First-principles data

When the CsPdBr3(110) surface (C2/c, monoclinic) (6.3 Å film) is calculated with DFT-r2SCAN, the electron affinity is 3.94 eV.

We ran DFT-r2SCAN on a Si substitutional on P in LaPS (Pnma, orthorhombic) (6.25% Si) and found that its lattice constant a is 5.748 Å, its lattice constant b is 5.644 Å, its lattice constant c is 17.33 Å, its mean distance from the doped site to its 2 nearest neighbours is 2.277 Å and its change in volume per atom is 0.253 %.

We ran DFT-PBEsol on the wurtzite lithium bromide(10-10) surface (14.3 Å film) and found that its mean distance to the nearest neighbour is 2.469 Å, its distance between the film's outermost nuclei is 12.16 Å and its shortest distance between two atoms is 2.392 Å.

When an atomically thin sheet of Te2SeO7 (Pmn21, orthorhombic) (2 layers) is calculated with r²SCAN+D3(BJ), the cleavage energy is 0.69 J/m2.

When KLiMnCl6 (P312, trigonal) is calculated with PET-OMat-S (machine-learned potential), the formation energy is -1.52 eV/atom.

We ran DFT-PBEsol on the Rb2HgGeSe4(100) surface (I-4, tetragonal) (15.5 Å film) and found that its surface energy is 0.17 J/m2.

We ran BEEF-vdW on the Hf2ZrNi(100) surface (Pnma, orthorhombic) (8.8 Å film) (remark: doubtful: it includes the strain energy of another functional's geometry) and found that its surface energy is 1.87 J/m2.

When neutral interstitial F in W2Re2SSe7 (P1, triclinic) (24-atom cell) is calculated with rVV10, the density of states within about 0.4 eV of the Fermi level is 0.340 states/eV per atom.